1. HfCrSi (Pnma): PBEsol atomic volume 15 A^3/atom
2. Rh3Cu7 (C2/m, No. 12), (110) slab, 3.5 Å thick: HSE06 computed bandgap energy 0.0 eV
3. Pd2BiO4 (P-1, No. 2), Bi-site In, 1 in every 4 substituted: r²SCAN energy of substitution -0.3 eV
4. IrNi5Cu2 (Immm, No. 71): r²SCAN computed bandgap energy 0.0 eV